Task: estimate the DFT-HSE06 result for a nearest-neighbor Y<sub>Al</sub>–Si<sub>Al</sub> pair in α-aluminium oxide (space group No. 167) (charge 0, spin 1/2, about C3 symmetry, nucleus: Al with 6 O at 1.83 to 2.01 Å, 3.39 Å from the atom with the most spin, mean of 3 alike) (remark: this charge is never the stable one; the isotropic part lacks core polarization).
Answer: aluminum-27 A-tensor principal value closest to zero 5.91 MHz, principal ²⁷Al hyperfine coupling of second-largest magnitude 6.03 MHz and ²⁷Al principal hyperfine constant A<sub>ii</sub> (largest in magnitude) 7.82 MHz